{"formula": "ordered GeS0.5Se0.25Te0.25", "sg": "Pm, #6", "case": "under biaxial strain of +1% in the (001) plane", "xc": "LDA", "volume [A^3/atom]": 22}